Computed values

| formula | space group | theory | remark | magnetic moment per atom [μB per atom] |
|---|---|---|---|---|
| orthorhombic CuGeO3 | Pmma | r2SCAN+U+rVV10 | - | 0.00 |
| palladium hydride | R3m | r2SCAN | - | 0.00 |
| (HXe)(CN) | R3m | r2SCAN+rVV10 | - | 0.00 |
| AlZrAs | P4/nmm | r2SCAN | - | 0.00 |
| Be2AcSmO5 | C2 | r2SCAN | 4f moments left out | 0.00 |
| TaZrN3 | R-3 | r2SCAN | - | 0.00 |
| cadmium silicon phosphide | Pca2_1 | HSEsol | - | 0.00 |
| V2IrCrCa4O12 | P-1 | r2SCAN+U | - | 0.00 |